Calculated properties

OsC₆N₄H₈Cl₄ (space group P1̄, No. 2) / r²SCAN+rVV10 / 5d orbital population per Os atom (occupied states) 6.0 / osmium 5d band centre (filled states only, valence band top at zero) -3.18 eV / 2p orbital population per C atom (occupied states) 2.8 / carbon 2p band centre (filled states only, valence band top at zero) -5.33 eV / 2p orbital population per N atom (occupied states) 3.3 / nitrogen 2p band centre (filled states only, valence band top at zero) -6.49 eV
ScAu₂Al (space group Fm3̄m, No. 225) / DFT-r2SCAN / interband imaginary permittivity ε″ at 3 eV 10 / interband imaginary permittivity ε″ at 5 eV 8.3
Pt₃Si (space group P2₁/m, No. 11) / DFT-r2SCAN (remark: metallic, and in good metals electrons carry most of the heat) / bulk-to-shear modulus ratio 4.22 / longitudinal sound velocity 4.05 km s⁻¹ / shear sound velocity 1.72 km s⁻¹ / mean sound speed 1.94 km s⁻¹ / Debye temperature θD 235 K / theoretical minimum κL 0.68 W/m-K
Sr₂Pd₃CuZn₄ (space group P4̄m2, No. 115) / DFT-r2SCAN / formation energy -0.5 eV/atom
Ba₂Mn₂As₂O (space group C2/m, No. 12) / DFT-r2SCAN / magnetization M 0.0 μB/atom
Sc4GeSe3 (space group I4/mmm) / DFT-r2SCAN / colour parameter L* 65 / CIELAB red-green coordinate a* -1 / CIELAB b* 0.00 / metric chroma C*ab 1
LiMn₂P₃O₁₀ (space group P2₁/m, No. 11) / r²SCAN+U / mean atoms-in-molecules (AIM) basin volume for Li 3.6 Å³ / mean atoms-in-molecules (AIM) basin volume for Mn 10.2 Å³ / mean atoms-in-molecules (AIM) basin volume for P 2.8 Å³ / mean atoms-in-molecules (AIM) basin volume for O 15.1 Å³
TaFe₅ (space group Cmmm, No. 65) / DFT-r2SCAN / DOS at the Fermi level (SOC included) 0.51 per eV per atom / binding energy per atom relative to free atoms (SOC included) 5.09 eV/atom